Calculated properties

Calculations on the gas-phase dissociative electron attachment e⁻ + TaFCl4 → TaFCl3 + Cl⁻ with r²SCAN-D4//ωB97X-D3(BJ) (remark: not checked against measurements) yield a 0 K thermochemical limit for the reaction of 0.41 eV.
With CCSD(T)//ωB97X-D3(BJ), we obtain for the gas-phase dissociative ionization e⁻ + GaMe2(CF3) → GaMe2⁺ + CF3 + 2 e⁻ (remark: not checked against measurements) a 0 K thermochemical limit for the reaction of 9.32 eV.